DFT results

[r2SCAN-D4//ωB97X-D3(BJ)] reactant complex of the gas-phase oxidative addition MoHCp(CO)2 + SiH2Cl2 → MoH(SiH2Cl)CpCl(CO)2, singlet (remark: not checked against measurements): enthalpy minus the summed enthalpies of the isolated reactants, all at 298 K = -165.6 kJ mol⁻¹
[PBE0-D3(BJ)//ωB97X-D3(BJ) (ωB97X-V for some structures)] intermediate of the gas-phase insertion Ru(CH3)Cp(CO)2 + SiF2 → Ru(SiF2CH3)Cp(CO)2, singlet, with both the old and the new bonds (remark: not checked against measurements): enthalpy minus the summed enthalpies of the isolated reactants, all at 298 K = 17.7 kJ mol⁻¹
[r2SCAN-D4//ωB97X-D3(BJ)] intermediate species formed as Pt(CH2CHCH2)2 and HI undergo gas-phase protonolysis to Pt(CH2CHCH2)I and CH3CHCH2, singlet, whose only reacting bonds are the old Pt-C and the new Pt-I (remark: not checked against measurements): enthalpy minus the summed enthalpies of the isolated reactants, all at 298 K = -38.7 kJ mol⁻¹
[ωB97M-V//ωB97X-D3(BJ)] intermediate species formed as Ta(OH)2Br3 and H2O undergo gas-phase protonolysis to Ta(OH)3Br2 and HBr, singlet, whose only reacting bonds are the old H-O and the new Ta-O (remark: not checked against measurements): enthalpy minus the summed enthalpies of the isolated reactants, all at 298 K = -10.1 kJ mol⁻¹
[PW6B95-D3(BJ)//ωB97X-D3(BJ)] entrance-channel complex of the gas-phase ScCl3 + GeH3 → ScCl2 + GeH3Cl abstraction, doublet (remark: not checked against measurements): enthalpy minus the summed enthalpies of the isolated reactants, all at 298 K = -51.0 kJ mol⁻¹
[r2SCAN-D4//ωB97X-D3(BJ)] product complex of the gas-phase abstraction Rh(Me-amd)(CO)2 + O → Rh(CH3NC(CH2)NCH3)(CO)2 + OH, triplet; Me-amd: N,N'-dimethylacetamidinate (remark: not checked against measurements): enthalpy minus the summed enthalpies of the isolated reactants, all at 298 K = -168.9 kJ mol⁻¹
[PW6B95-D3(BJ)//ωB97X-D3(BJ)] encounter complex of H2S with Rh(acac)(CO) before the gas-phase oxidative addition forming RhH(acac)(SH)(CO), singlet; acac: acetylacetonate (remark: not checked against measurements): enthalpy minus the summed enthalpies of the isolated reactants, all at 298 K = -131.7 kJ mol⁻¹
[PW6B95-D3(BJ)//ωB97X-D3(BJ)] the reactant complex of the gas-phase oxidative addition Ru(CH2CHCHCH2)(CO)2 + HBr → RuH(CH2CHCHCH2)Br(CO)2, singlet (remark: not checked against measurements): enthalpy minus the summed enthalpies of the isolated reactants, all at 298 K = -43.8 kJ mol⁻¹